| Formula | Symmetry | Functional | Modulus of elasticity in shear [GPa] | Elastic modulus [GPa] | experimental value |
|---|---|---|---|---|---|
| Zr8C5 | R-3m | r²SCAN | 101 | 249 | - |
| monoclinic Ca5 O6 Sc1 | #12 | r²SCAN | 89 | 216 | - |
| PtSbTe | P213 | r2SCAN+rVV10 | 46 | 120 | - |
| TaVGeC | P-3m1 | r²SCAN | 104 | 267 | - |
| Sn5Te6 | R-3m | r²SCAN | 10 | 28 | - |
| monoclinic Ge4 Hf4 Sc1 Ta1 | #6 | r²SCAN | 92 | 228 | - |
| cubic Al1 Fe2 V1 | #225 | r²SCAN | 164 | 400 | - |
| monoclinic As3 Cd2 Sb1 Sn2 | #5 | r2SCAN+rVV10 | 24 | 62 | - |
| tetragonal Cu3 Lu2 Ru1 Si4 | #115 | r²SCAN | 75 | 191 | - |
| orthorhombic Ir1 Si1 Zr1 | #62 | r²SCAN | 120 | 304 | - |
| tetragonal Fe3 Ge1 Mn2 | #141 | r²SCAN | 65 | 168 | - |
| cubic Cu6 Se8 Sn1 W1 | #216 | r²SCAN | 22 | 58 | - |
| CsFeF3 | C2/c | r2SCAN+U | 22 | 59 | - |
| rhombohedral Bi2 Sb2 Se3 Te3 | #160 | r2SCAN+rVV10 | 20 | 50 | - |
| orthorhombic BaY2O4 (barium yttrium oxide) | #62 | r²SCAN | 64 | 163 | Young's modulus = 108 GPa (orthorhombic) |
| orthorhombic perovskite lanthanum gallate | - | r²SCAN | 89 | 229 | - |
| tetragonal ordered Mg0.2Cd0.8Se | #82 | r2SCAN+rVV10 | 15 | 41 | - |
| orthorhombic Al2 Au1 Sc1 | #63 | r²SCAN | 61 | 155 | - |
| Hf2TaGe2 | P4/mbm | r²SCAN | 104 | 258 | - |
| cubic K3SbS3 (potassium thioantimonite) | #198 | r2SCAN+rVV10 | 11 | 27 | - |
| monoclinic As3 Ga5 S3 | #8 | r2SCAN+rVV10 | 35 | 87 | - |
| tetragonal As1 B1 Si2 | #122 | r²SCAN | 96 | 224 | - |
| cubic Ag1 In5 S8 | #216 | r2SCAN+rVV10 | 22 | 60 | - |
| monoclinic As7 Ge4 In1 Rb2 | #11 | r2SCAN+rVV10 | 19 | 46 | - |